Calculated properties

We ran r2SCAN on Sr2CdNpO6 (P21/c) and found that its m$_e$* is 8.30 m0.
We ran r2SCAN+rVV10 on FrPH (P1) and found that its m$_e$* is 0.48 m0.
We ran r2SCAN on BiHP$_4$O$_{12}$ (P$\bar{1}$) and found that its m$_e$* is 2.20 m0.
We ran r2SCAN+rVV10 on PuIn$_3$Sc$_2$Te$_6$ (C2/m) and found that its m$_e$* is 6.70 m0.
When C$_6$H$_8$N$_6$O$_4$ (P$\bar{1}$) is calculated with r2SCAN+rVV10, the m$_e$* is 5.60 m0.
When KHS$_3$ (P2$_1$) is calculated with r2SCAN, the m$_e$* is 1.90 m0.
When ReYbN$_3$ (C2/c) is calculated with r2SCAN, the m$_e$* is 1.60 m0.
We ran r2SCAN+rVV10 on Nb$_2$SiTe$_4$ (P$\bar{1}$) and found that its m$_e$* is 0.43 m0.
We ran r2SCAN+rVV10 on Al$_2$ZnBr$_8$ (C2/m) and found that its m$_e$* is 0.85 m0.
When TaTlS$_3$ (Pnma) is calculated with r2SCAN, the m$_e$* is 0.89 m0.
When Ba2GeO2Te2 (P21/m) is calculated with r2SCAN+rVV10, the m$_e$* is 0.28 m0.
When AlPS$_4$ (aluminum thiophosphate) (I222) is calculated with r2SCAN+rVV10, the m$_e$* is 1.00 m0.
We ran r2SCAN on Ac$_2$H$_2$TeSe (P$\bar{3}$m1) and found that its m$_e$* is 0.34 m0.
When In3AlN4 (Cm) is calculated with r2SCAN, the m$_e$* is 0.12 m0.
We ran r2SCAN+rVV10 on brannerite-type magnesium metavanadate (C2/m) and found that its m$_e$* is 2.80 m0.
When Rb2Cu2ThSe4 (C2/m) is calculated with r2SCAN+rVV10, the m$_e$* is 0.81 m0.
We ran r2SCAN+rVV10 on H$_5$BNCl (Cmc2$_1$) and found that its m$_e$* is 1.10 m0.
When AcSCl (P2$_1$/c) is calculated with r2SCAN+rVV10, the m$_e$* is 1.90 m0.
We ran r2SCAN on KTiIO6 (P312) and found that its m$_e$* is 0.97 m0.
When S (C2221) is calculated with r2SCAN+rVV10, the m$_e$* is 0.74 m0.
We ran r2SCAN on MgIn$_2$O$_4$ (magnesium indium oxide) (Cm) and found that its m$_e$* is 0.26 m0.
When In$_2$CdBaCl$_6$ (R$\bar{3}$) is calculated with r2SCAN+rVV10, the m$_e$* is 0.78 m0.
We ran r2SCAN+rVV10 on Ca$_3$Sb$_2$Te$_2$S$_4$ (R$\bar{3}$m) and found that its m$_e$* is 0.29 m0.
We ran r2SCAN+U on MnLiNaO$_3$ (C2/m) and found that its m$_e$* is 2.70 m0.